Calculated properties

According to harmonic transition-state theory on RPBE//rev-vdW-DF2, the reaction CH3C(C)CHC(CH)CH3* + O* → CH3C(CH)CHC(C)CH2* + OH* on Ru(10-15) has a lg(kf/s⁻¹) at 200 °C, site-normalised, unit coverages of 0.0, a lg(kf/s⁻¹) at 300 °C, site-normalised, unit coverages of 2.3, a lg(kf/s⁻¹) at 400 °C, site-normalised, unit coverages of 3.8 and a log10 of the backward rate constant in site⁻¹ s⁻¹ at 300 °C and unit coverages of 0.3.